Simulation summary

crystal & symmetry & method & mean distance from the Y site to its 6 nearest neighbours [Å] \\
\hline
ScYSi₂O₇ & C2 & GGA-PBEsol & 2.266 \\
Sc₃YAl₂N₆ & C2/m & GGA-PBEsol & 2.306 \\
Sc₂YAlN₄ & Cm & GGA-PBE & 2.365 \\
yttrium niobate & P2₁/c & GGA-PBEsol & 2.250 \\
Sc₄In₃YN₈ & Pm & r²SCAN & 2.350 \\
Li₂ScYS₄ & C2/m & r²SCAN & 2.707 \\
Sc₂AlY₃N₆ & P2/m & r²SCAN & 2.381 \\